Calculated properties

Q: What does r2SCAN give for Tm5Re2O12 in C2/m (remark: 4f moments left out; the magnetic order is undecided)?
A: The largest atomic moment is 0.23 μB, the magnetisation is 0.05 T and the lead of parallel spins over the best other order is -7 meV per magnetic atom.

Q: What does HSE06 give for Rb2PtAs2 in Cmcm?
A: The theoretical band gap is 1.27 eV.

Q: What does r2SCAN give for Sc3Os2B in Fd-3m?
A: The density is 8.72 g/cm³, the energy above competing phases is 363 meV/atom, the cohesive energy is 5.94 eV/atom and the states at Fermi level is 0.75 per eV per atom.

Q: What does r2SCAN+U give for MgFeMo2O8 in C2/c?
A: The density is 5.03 g/cm³ and the energy above competing phases is 5 meV/atom.

Task: estimate the r2SCANh result for Sr5Lu8O17 in C2/m.
Answer: theoretical least direct gap 4.38 eV and density 8.24 g/cm³

Task: estimate the r2SCAN+rVV10 result for Na2GeP2S6 in P312.
Answer: energy of formation -0.67 eV per atom

Q: What does r2SCAN give for Mg2IrGa in Fm-3m?
A: The net moment is 0.00 μB per atom.

Q: What does r2SCAN+D4 give for chalcopyrite LiGaTe2 in I-42d?
A: The density is 4.66 g/cm³ and the energy above competing phases is -24 meV/atom.

Task: estimate the r2SCAN result for rutile OsO2.
Answer: density 11.59 g/cm³, energy above competing phases -112 meV/atom, cohesive energy 5.65 eV/atom and states at Fermi level 0.35 per eV per atom
In experiments on it, the density is 11.4 g/cm³ (tetragonal, 298 K) and the cohesive energy is 5.47 eV per atom (heats of formation).

Task: estimate the HSE06 result for LiBiS2 in I4_1/amd.
Answer: volume 21.5 Å³ per atom

Q: What does r2SCAN give for ZrCoGeO in P4/nmm?
A: The density is 7.43 g/cm³, the energy above competing phases is 204 meV/atom, the cohesive energy is 5.77 eV/atom and the states at Fermi level is 0.38 per eV per atom.

Q: What does r2SCAN+rVV10 give for CsAuF3 in I4/mmm?
A: The theoretical band gap is 0.89 eV.

Q: What does r2SCAN give for Na2VS2F in P-3m1?
A: The net moment is 0.00 μB per atom.

Task: estimate the PBE result for SnP2S6 in R3.
Answer: theoretical least direct gap 1.43 eV

Q: What does r2SCAN+U+rVV10 give for CsBiMn4Cl6 in F-43m?
A: The net moment is 0.00 μB per atom.

Q: What does r2SCAN give for Na2PbP4O12 in I4/mcm?
A: The density is 3.74 g/cm³, the energy above competing phases is 16 meV/atom and the cohesive energy is 5.06 eV/atom.

Q: What does PBE give for Li5La2Ni2N4 in I4/mmm?
A: The net moment is 0.08 μB per atom.

Task: estimate the a learned potential, which relaxed it where DFT didn't result for Li3SbS4 in Cc.
Answer: volume, as a learned potential alone relaxes it 21.59 Å³ per atom, formation energy, as a learned potential alone relaxes it -0.978 eV per atom and energy above rivals, as a learned potential alone relaxes it 45 meV per atom

Task: estimate the r2SCAN result for RbLiCrO4 in P6_3.
Answer: density 3.02 g/cm³, energy above competing phases -10 meV/atom and cohesive energy 4.61 eV/atom

Task: estimate the r2SCAN+U+rVV10 result for Rb2AgCoCl6 in P4/mmm.
Answer: density 3.70 g/cm³, energy above competing phases 20 meV/atom and states at Fermi level 0.16 per eV per atom

Task: estimate the r2SCAN result for LiSrVO4 in Fdd2.
Answer: density 3.85 g/cm³, energy above competing phases 92 meV/atom and cohesive energy 5.59 eV/atom

Task: estimate the r2SCAN result for Na2TcO2 in C2/m.
Answer: largest atomic moment 1.25 μB, magnetisation 0.00 T and lead of parallel spins over the best other order -201 meV per magnetic atom

Task: estimate the r2SCAN result for ZrFeRh2 in Fm-3m.
Answer: net moment 1.00 μB per atom

Task: estimate the PBE result for YbAuSn in P-62m.
Answer: density 11.33 g/cm³, cohesive energy 3.35 eV/atom and states at Fermi level 0.97 per eV per atom